{"formula": "MgIn4SnTe4I3Br", "sg": "P3m1", "xc": "r²SCAN", "modulus of rigidity [GPa]": 8, "Young's modulus [GPa]": 19}
{"formula": "AlHf₆N₁₀Ti", "sg": "Cm, monoclinic", "xc": "r²SCAN", "mass per unit volume [g cm⁻³]": 10.09, "crystal binding energy relative to isolated atoms [eV atom⁻¹]": 6.99, "electronic DOS g(E_F) [per eV per atom]": 0.062}
{"formula": "Bi₂MgS₄", "sg": "Fd3̄m, cubic", "xc": "HSE", "volume [Å3/atom]": 26}
{"formula": "Lu₃O₆Sc", "sg": "R3̄, rhombohedral", "xc": "r²SCAN", "modulus of rigidity [GPa]": 78, "Young's modulus [GPa]": 203}
{"formula": "Na13Nb4O17", "sg": "P-1", "xc": "r²SCAN", "remark": "the magnetic order is undecided", "max. atomic moment [Bohr magnetons]": 0.84, "magnetisation μ_0M [T]": 0.03, "energy advantage of parallel spin alignment over the best alternative arrangement [meV per magnetic atom]": 0.0}
{"formula": "AlSeSi", "sg": "R3̄m, rhombohedral", "xc": "r2SCAN+rVV10", "ΔE_f [eV atom⁻¹]": -0.6}
{"formula": "normal spinel magnesium indium oxide", "xc": "r²SCAN", "mass per unit volume [g cm⁻³]": 5.90, "energy relative to competing phases [meV per atom]": 39, "crystal binding energy relative to isolated atoms [eV atom⁻¹]": 4.69}
{"formula": "HfSiSe", "sg": "P-3m1", "xc": "r2SCAN+rVV10", "weighted surface energy of the Wulff shape [J/m2]": 0.37, "area fraction of the dominant facet family in the Wulff shape [%]": 63, "Wulff shape flatness": 4.09, "elongation of the equilibrium crystal shape": 1, "particle sphericity from the Wulff construction": 0.67, "energy of formation of a 5 nm nanocrystal [eV atom⁻¹]": -0.764}
{"formula": "Nd₂Os₃Si₉Sr", "sg": "Cm, monoclinic", "case": "neutral Nd vacancy (VNd), Nd-rich conditions", "xc": "r²SCAN", "defect formation energy [eV]": 5.3}
{"formula": "Ni₃Tm₆Zn₂", "sg": "Imm2, orthorhombic", "xc": "r²SCAN", "mass per unit volume [g cm⁻³]": 9.49, "energy relative to competing phases [meV per atom]": 61, "electronic DOS g(E_F) [per eV per atom]": 0.69}
{"formula": "Ba₂Cd₃O₅(1 0 3̄) slab", "sg": "C2/m, monoclinic", "xc": "r²SCAN", "specific surface energy [J/m2]": 0.7}
{"formula": "Fe₂O₇Tl₂", "sg": "Fd3̄m, cubic", "xc": "r²SCAN", "ΔE_f [eV atom⁻¹]": -1.1}